Computed values

[vdW-DF2] NH₃(ads) on clean Ag(111), molecular adsorption, coverage 0.87 nm⁻²: length of the shortest adsorbate-to-surface N-Ag bond = 2.53 Å